LaAg2Zn3 (P6/mmm)
functional: r2SCAN
magnetic moment: 0.00 μB/atom